{"compound": "neutral hydrolysis of the Ge–H bond of SiGe in aqueous media (cluster model: Ge(SiH3)(OH)2–H)", "system": "neat H₂O, associative path, 3 added explicit H₂O", "method": "LC-ωPBE-D3(BJ)/SMD//B3LYP-D4", "remark": "this method missed its lab check; ωB97M-V's barriers for Ge and SiGe are far above those from measured etch rates", "Gibbs free energy of activation ΔG‡ at 25 °C for the greatest climb from the reactants or any previously reached minimum [kJ/mol]": 145.3, "log10 of the Eyring rate constant per bond (s⁻¹) in pure water at 25 °C": -12.7}
{"compound": "OH-terminated α-quartz SiO2(0001) with 9.7 geminal OH groups per nm²", "system": "ordered monolayer of the aminosilane C16H21NSi (O-H* + R-SiMe2(NMe2) → O-SiMe2R* + HNMe2, R = biphenyl-4-yl), packing density 1.95 molecules/nm², 2 per supercell", "method": "rev-vdW-DF2", "remark": "not checked against measurements", "energy of reaction per attached molecule starting from the unfunctionalised substrate and the gas (negative if downhill) [eV]": -1.15, "area-normalized reaction energy with respect to the uncoated substrate and the vapor (negative values favorable) [eV/nm²]": -2.2}
{"compound": "beta-HTa2", "system": "structure optimized with r2SCAN, axes chosen so that c > b > a", "method": "r²SCAN with spin–orbit coupling + Boltzmann transport with a constant mean free path", "remark": "the same calculation in r2SCAN missed its lab check", "apparent carrier concentration from the magnitude of the mean Hall coefficient at 295 K [×10²² cm⁻³]": 3.40, "Hall mobility per nm of mean free path at 295 K [cm2/V·s]": 1.99}
{"compound": "beta-N4Si3", "space_group": "P63/m", "system": "C_N-C_Si complex, N site (3 × Si, 1.73–1.74 Å), q = +3", "method": "r2SCAN meta-GGA", "remark": "such values missed their lab check", "Si 2p initial-state CLS (binding-energy scale, perfect-crystal reference) of one atom at a distance of 3.4 Å from the defect centre [eV]": 1.76, "Si 2p initial-state CLS (binding-energy scale, perfect-crystal reference) of one atom at a distance of 3.5 Å from the defect centre [eV]": 2.05, "Si 2p initial-state CLS (binding-energy scale, perfect-crystal reference) of one atom at a distance of 3.6 Å from the defect centre [eV]": 1.54, "N 1s initial-state CLS (binding-energy scale, perfect-crystal reference) of one atom at a distance of 3.7 Å from the defect centre [eV]": 1.50, "N 1s initial-state CLS (binding-energy scale, perfect-crystal reference) of one atom at a distance of 3.8 Å from the defect centre [eV]": 1.46, "N 1s initial-state CLS (binding-energy scale, perfect-crystal reference) of one atom at a distance of 5.2 Å from the defect centre [eV]": 2.70}